the reaction BF3* → BF2* + F* on Ir(111) by optB88-vdW//rev-vdW-DF2 (remark: not checked against measurements) -> reaction energy (each species adsorbed separately) 0.83 eV
reaction AlH(Cp)* → Al(Cp)* + H* on Al/Co-terminated CoAl(110) by RPBE//rev-vdW-DF2 (remark: this method puts whole depositions too far uphill) -> reaction energy (each species adsorbed separately) -1.17 eV